{"compound": "monoclinic hafnia", "system": "defect pair of a substitutional Lu impurity at the Hf site and a substitutional F impurity at the O site (LuHf–FO), charge -1, spin 1/2, on the O site with 3 Hf at a mean 2.08 Å, about C1 symmetry, nucleus: F with 2 Hf at 2.16 to 2.22 Å, 1 Lu at 2.23 Å and 1 O at 2.48 Å, part of the defect, 2.16 Å from the atom with the most spin", "method": "DD-PBE0 on HSE06 geometries", "Fermi contact hyperfine constant for ¹⁹F [MHz]": 12.7, "anisotropic ¹⁹F hyperfine constant b (A∥ = a + 2b) [MHz]": 6.20, "Voronoi spin population of the atom [electrons]": 0.010}
{"compound": "zirconium orthosilicate", "space_group": "I4₁/amd, No. 141", "system": "defect pair of a substitutional Y impurity at the Zr site and a substitutional F impurity at the O site (YZr–FO), charge +1, spin 1/2, about C1 symmetry, nucleus: F with 1 Si at 1.66 Å, 1 Y at 2.34 Å and 1 Zr at 2.57 Å, part of the defect, 3.02 Å from the atom with the most spin", "method": "DD-PBE0 on HSE06 geometries", "Fermi contact hyperfine constant for ¹⁹F [MHz]": -2.56, "anisotropic ¹⁹F hyperfine constant b (A∥ = a + 2b) [MHz]": 4.22, "Voronoi spin population of the atom [electrons]": 0.001}